Computed values

Ti₆CuAlGa (P-6) was studied in HSE06, where its isotropic aggregate VS equals 3.806 km/s and its Debye characteristic temperature from elastic data equals 499.3 K.
RuIrO₄ (I4₁md) was studied in HSE06, where its isotropic aggregate VS equals 3.517 km/s and its Debye characteristic temperature from elastic data equals 539.3 K.